Calculated properties

## Ba1 P1 Ru1 [P4/nmm]
PBEsol+DMFT results
largest paramagnetic-state d-shell local moment at long times: 0.060 μB
largest unscreened (instantaneous) d-shell local moment: 1.425 μB
QP mass enhancement: 1.041

## HgCr2O4 [Fd-3m], Zn substituting for Hg, 1 in 4
PBEsol+DMFT results
largest paramagnetic-state d-shell local moment at long times: 2.935 μB
largest unscreened (instantaneous) d-shell local moment: 3.068 μB

## orthorhombic GdTiO3, (001) surface, 5.3 Å film
PBEsol+DMFT results
largest paramagnetic-state d-shell local moment at long times: 0.450 μB
largest unscreened (instantaneous) d-shell local moment: 1.339 μB
QP mass enhancement: 1.866

## V3Te [Pm-3n], Se substituting for Te, 1 in 8
PBEsol+DMFT results
largest paramagnetic-state d-shell local moment at long times: 0.186 μB
largest unscreened (instantaneous) d-shell local moment: 1.919 μB